Task: estimate the HSE06@PBE result for wurtzite MgTe in P63mc.
Answer: calculated band gap 3.14 eV
In the lab, it shows a band gap of 3.49 eV (β, wurtzite, direct).

Q: What does DFT-PBEsol give for the (11-20) surface of Ca2P in R-3m (10.4 Å film)?
A: The calculated band gap is 0.00 eV.

Q: What does DFT-PBEsol give for the (100) facet of MnFeGe4 in I422, #97 (8.8 Å thick film)?
A: The calculated band gap is 0.00 eV.

Q: What does DFT-PBEsol give for SiGe5C6 in P31m, #157?
A: The calculated band gap is 0.54 eV.

Task: estimate the HSE06@PBE result for the (110) facet of zircon-type lutetium phosphate (7.2 Å thick film).
Answer: calculated band gap 6.33 eV
As measured, bulk LuPO4 (I41/amd) has a band gap of 8.27 eV (approximate value).

Task: estimate the hybrid DFT (HSE06) result for an isolated sheet of BiIr2NbS8 in Pmn2_1, #31 (1 layer thick).
Answer: calculated band gap 0.89 eV

Q: What does HSE06+D3(BJ) give for a sheet of BiSbBr6 in C2 (2 layers)?
A: The calculated band gap is 3.15 eV.

Task: estimate the PBE+D3 result for CdI2-type magnesium bromide.
Answer: calculated band gap 4.45 eV
Experiment gives it a band gap of 8.2 eV.